Computed values

rhombohedral Sc4Pd2Ag (space group R-3m, rhombohedral), (0001) face, d_slab = 14.8 Å | r2SCAN+rVV10 | electronic DOS in a window of about ±0.2 eV centered on the Fermi energy 0.866 states/eV per atom
trigonal Hf2NiCu3Al2 (space group P3m1, trigonal) | DFT-PBEsol | electronic DOS in a window of about ±0.2 eV centered on the Fermi energy 0.406 states/eV per atom | Voigt–Reuss–Hill shear modulus 81.51 GPa | polycrystalline Young's modulus (Hill) 207.4 GPa | elastic constant C11 265.9 GPa | elastic constant C12 102.2 GPa | elastic constant C13 88.35 GPa
rhombohedral Ta3In2Se6 (space group R32, rhombohedral), (10-11) face, d_slab = 10.1 Å | DFT-PBEsol | electronic DOS in a window of about ±0.2 eV centered on the Fermi energy 0.401 states/eV per atom
rhombohedral Ba2NiCu (space group R3m, rhombohedral), (11-20) face, d_slab = 8.6 Å | HISS | electronic DOS in a window of about ±0.2 eV centered on the Fermi energy 0.637 states/eV per atom
Ba4Mg5Y (space group P4/mmm), (110) surface, 8.7 Å film | optB88-vdW | electronic DOS in a window of about ±0.2 eV centered on the Fermi energy 1.065 states/eV per atom
NbVSi (space group Pnma), (001) surface, 3.9 Å film | hybrid DFT (HSE06) | electronic DOS in a window of about ±0.2 eV centered on the Fermi energy 0.551 states/eV per atom
tetragonal Pd4Cu5 (space group I4/mmm, tetragonal) | DFT-PBEsol | electronic DOS in a window of about ±0.2 eV centered on the Fermi energy 0.558 states/eV per atom
triclinic Pd8SnAs2 (space group P-1, triclinic), (100) face, d_slab = 8.9 Å | DFT-PBEsol | electronic DOS in a window of about ±0.2 eV centered on the Fermi energy 0.434 states/eV per atom
tetragonal Zr3Au (space group P4/mmm, tetragonal) | HISS+SOC | electronic DOS in a window of about ±0.2 eV centered on the Fermi energy 0.578 states/eV per atom
tetragonal Ti4MoIr3 (space group I4/mmm, tetragonal), (100) face, d_slab = 4.4 Å | hybrid DFT (HSE06) | electronic DOS in a window of about ±0.2 eV centered on the Fermi energy 0.501 states/eV per atom
tetragonal Sr4AuGa (space group P4/mmm, tetragonal) | vdW-DF-C09 | electronic DOS in a window of about ±0.2 eV centered on the Fermi energy 0.883 states/eV per atom
orthorhombic HfTi2C (space group Cmmm, orthorhombic), (100) face, d_slab = 6.9 Å | hybrid DFT (HSE06) | electronic DOS in a window of about ±0.2 eV centered on the Fermi energy 0.736 states/eV per atom